Calculated properties

HSE predicts that a (100) slab of K2CdCl4 (C2/m) (22.9-Å-thick slab) has a mean nearest-neighbour distance of 2.773 Å, a film thickness measured between the outermost atomic centers of 20.96 Å and a shortest interatomic distance d_min of 2.546 Å.

r²SCAN predicts that a (100) slab of GaAl4N2P3 (I-4m2) (5.4-Å-thick slab) has a mean nearest-neighbour distance of 2.055 Å, a film thickness measured between the outermost atomic centers of 4.267 Å and a shortest interatomic distance d_min of 1.876 Å.

GGA-PBEsol predicts that a slab cut parallel to the (11-20) plane of In4P3Sb (≈11-Å-thick layer, film plane {110} in the underlying cubic frame, outermost Sb exchanged for Bi) has a mean nearest-neighbour distance of 2.569 Å, a separation of the outermost nuclei along the surface normal of 10.05 Å and a separation between a replacement atom and the closest atom in the rest of the thin film of 2.842 Å.

HSE predicts that a (100) slab of Ga2AlNP2 (I-4m2) (7.3-Å-thick slab) has a mean nearest-neighbour distance of 2.128 Å, a film thickness measured between the outermost atomic centers of 6.049 Å and a shortest interatomic distance d_min of 1.915 Å.

GGA-PBEsol predicts that a slab cut parallel to the (100) plane of CaMgGa2Al (roughly 11 Å in thickness, outermost Al sites occupied by Sn) has a mean nearest-neighbour distance of 2.697 Å, a separation of the outermost nuclei along the surface normal of 9.076 Å and a separation between a replacement atom and the closest atom in the rest of the thin film of 2.724 Å.

GGA-PBEsol predicts that the (101) surface of WFe5Al4 (P4/mmm) (8.5 Å film) has a mean nearest-neighbour distance of 2.426 Å, a film thickness measured between the outermost atomic centers of 7.772 Å and a shortest interatomic distance d_min of 2.386 Å.

r²SCAN predicts that a (010) slab of Ta2Ti3C5 (Immm) (6.5-Å-thick slab) has a mean nearest-neighbour distance of 2.135 Å, a film thickness measured between the outermost atomic centers of 4.484 Å and a shortest interatomic distance d_min of 2.058 Å.

HSE predicts that a (100) slab of In2GaAs3 (Cmc2_1) (4.1-Å-thick slab) has a mean nearest-neighbour distance of 2.495 Å, a film thickness measured between the outermost atomic centers of 3.364 Å and a shortest interatomic distance d_min of 2.403 Å.

GGA-PBEsol gives a (110) slab of Co5Pd (P4/mmm) (5.4-Å-thick slab) a mean nearest-neighbour distance of 2.403 Å, a film thickness measured between the outermost atomic centers of 3.940 Å and a shortest interatomic distance d_min of 2.336 Å.

r²SCAN predicts that the (110) surface of Y4AuAl3 (P4/mmm) (10.1 Å film) has a mean nearest-neighbour distance of 3.038 Å, a film thickness measured between the outermost atomic centers of 8.140 Å and a shortest interatomic distance d_min of 2.923 Å.

r²SCAN gives a (10-11) slab of W7Cr6 (R-3m) (8.2-Å-thick slab) a mean nearest-neighbour distance of 2.400 Å, a film thickness measured between the outermost atomic centers of 7.210 Å and a shortest interatomic distance d_min of 1.986 Å.

r²SCAN predicts that a (11-20) slab of La3BiS2 (P-3m1) (6.4-Å-thick slab) has a mean nearest-neighbour distance of 2.957 Å, a film thickness measured between the outermost atomic centers of 5.115 Å and a shortest interatomic distance d_min of 2.842 Å.

r²SCAN predicts that a (110) slab of BaAgAsTe3 (P2_1/m) (11.6-Å-thick slab) has a mean nearest-neighbour distance of 2.825 Å, a film thickness measured between the outermost atomic centers of 11.14 Å and a shortest interatomic distance d_min of 2.592 Å.

r²SCAN predicts that a (100) slab of SrScAs (P4/nmm) (6.4-Å-thick slab) has a mean nearest-neighbour distance of 2.864 Å, a film thickness measured between the outermost atomic centers of 4.860 Å and a shortest interatomic distance d_min of 2.647 Å.

r²SCAN gives a (010) slab of LaYNiCu (Amm2) (3.8-Å-thick slab) a mean nearest-neighbour distance of 2.673 Å, a film thickness measured between the outermost atomic centers of 3.010 Å and a shortest interatomic distance d_min of 2.590 Å.

r²SCAN predicts that a (001) slab of RhPtPd4 (C2/m) (4.2-Å-thick slab) has a mean nearest-neighbour distance of 2.658 Å, a film thickness measured between the outermost atomic centers of 2.434 Å and a shortest interatomic distance d_min of 2.615 Å.

r²SCAN gives a (100) slab of CaNiSb2 (P4/nmm) (10.8-Å-thick slab) a mean nearest-neighbour distance of 2.750 Å, a film thickness measured between the outermost atomic centers of 9.189 Å and a shortest interatomic distance d_min of 2.414 Å.

r²SCAN predicts that a (100) slab of Ir4Ni (I4/m) (8.9-Å-thick slab) has a mean nearest-neighbour distance of 2.609 Å, a film thickness measured between the outermost atomic centers of 8.121 Å and a shortest interatomic distance d_min of 2.588 Å.

r²SCAN predicts that the (010) surface of Sr4Ca3Au2 (C2/m) (8.3 Å film) has a mean nearest-neighbour distance of 3.132 Å, a film thickness measured between the outermost atomic centers of 6.895 Å and a shortest interatomic distance d_min of 2.908 Å.

HSE gives the (010) surface of Li3TaO4 (C2/m) (7.6 Å film) a mean nearest-neighbour distance of 1.905 Å, a film thickness measured between the outermost atomic centers of 7.528 Å and a shortest interatomic distance d_min of 1.786 Å.

r²SCAN gives the (110) surface of BaYAg2 (P4/mmm) (10.6 Å film) a mean nearest-neighbour distance of 3.096 Å, a film thickness measured between the outermost atomic centers of 9.023 Å and a shortest interatomic distance d_min of 2.916 Å.

HSE gives a (010) slab of ZnGePAs (Cc) (3.9-Å-thick slab) a mean nearest-neighbour distance of 2.282 Å, a film thickness measured between the outermost atomic centers of 2.659 Å and a shortest interatomic distance d_min of 2.230 Å.

r²SCAN predicts that a (11-20) slab of RbLiRuF6 (P312) (5.3-Å-thick slab) has a mean nearest-neighbour distance of 1.918 Å and a shortest interatomic distance d_min of 1.689 Å.

r²SCAN gives a (11-20) slab of Ca4Ag2InGa (R-3m) (5.2-Å-thick slab) a mean nearest-neighbour distance of 2.990 Å, a film thickness measured between the outermost atomic centers of 3.004 Å and a shortest interatomic distance d_min of 2.909 Å.

HSE gives a (001) slab of CaV2O6 (calcium metavanadate) (C2/c) (11.1-Å-thick slab) a mean nearest-neighbour distance of 1.737 Å, a film thickness measured between the outermost atomic centers of 10.77 Å and a shortest interatomic distance d_min of 1.619 Å.

r²SCAN gives a (11-20) slab of MgPb3SnS5 (R3m) (8.1-Å-thick slab) a mean nearest-neighbour distance of 2.612 Å, a film thickness measured between the outermost atomic centers of 6.879 Å and a shortest interatomic distance d_min of 2.464 Å.

r2SCAN+D3(BJ) predicts that a 2D sheet of ZrTi2Se6 (C2/m) (1 ML) has a mean nearest-neighbour distance of 2.566 Å, a separation of the outermost nuclei along the surface normal of 3.143 Å, a lattice constant a of 3.637 Å and a unit-cell edge length b of 18.86 Å.

GGA-PBEsol predicts that a (11-20) slab of Cr2WMoN4 (P-6m2) (5.6-Å-thick slab) (remark: doubtful) has a mean nearest-neighbour distance of 1.960 Å, a film thickness measured between the outermost atomic centers of 4.140 Å and a shortest interatomic distance d_min of 1.912 Å.

r²SCAN predicts that a (101) slab of Ti5Te4 (I4/m) (10.3-Å-thick slab) has a mean nearest-neighbour distance of 2.701 Å, a film thickness measured between the outermost atomic centers of 9.192 Å and a shortest interatomic distance d_min of 2.625 Å.

r²SCAN predicts that a (010) slab of Y2NiGe (P2_1/m) (8.2-Å-thick slab) has a mean nearest-neighbour distance of 2.618 Å, a film thickness measured between the outermost atomic centers of 6.239 Å and a shortest interatomic distance d_min of 2.485 Å.

r²SCAN gives the (11-20) surface of In3Ga2P2Sb3 (R3m) (8.6 Å film) a mean nearest-neighbour distance of 2.582 Å, a film thickness measured between the outermost atomic centers of 7.721 Å and a shortest interatomic distance d_min of 2.374 Å.

r²SCAN gives a (110) slab of RuCuZn2 (Fm-3m) (6.2-Å-thick slab) a mean nearest-neighbour distance of 2.517 Å, a film thickness measured between the outermost atomic centers of 4.341 Å and a shortest interatomic distance d_min of 2.475 Å.